The neutral point defect Zn(Mg) in trigonal Zn5MgS5Te in P3m1, #156 (48-atom cell, from the pure elements) was studied in r2SCAN meta-GGA, where its defect formation energy equals 1.3 eV.
The point defect La(K) in MgZn2-type Ag2K (1 in 12) was studied in r2SCAN meta-GGA (remark: doubtful), where its substitution energy equals -0.5 eV.
Within DFT (PBEsol), the (100) facet of tetragonal Al2BaS4 in I422, #97 (3.8 Å film) is found to have an ionization potential of 5.9 eV.
monoclinic GaOs2Co2 in Cm, #8 was studied in DFT (PBEsol), where its energy of formation equals 0.1 eV per atom.
Within r2SCAN+D3(BJ)+SOC, the (001) facet of orthorhombic ZnCu6Pt5 in Immm, #71 (5.7 Å film) (remark: doubtful: it includes the strain energy of another functional's geometry) is found to have a surface energy of 2.4 J/m².
The point defect Se(O) (next to 3 Ga) in trigonal Ga2ZnGeO6 in P-3m1, #164 (1 in 24) was studied in PBE0, where its calculated widest gap near the Fermi level equals 1.840 eV and its calculated gap between filled and empty levels equals 1.840 eV.
The neutral point defect O(i) in monoclinic Al8As7Sb in Cm, #8 (48-atom cell, from the pure elements) was studied in HSE06 hybrid DFT (remark: doubtful: it includes the strain energy of another functional's geometry), where its defect formation energy equals -1.5 eV.
The (11-20) facet of rhombohedral Ga2Zn2SrBa2 in R-3m, #166 (6.7 Å film) was studied in DFT (PBEsol), where its density of states within about 0.2 eV of the Fermi level equals 0.814 states/eV per atom.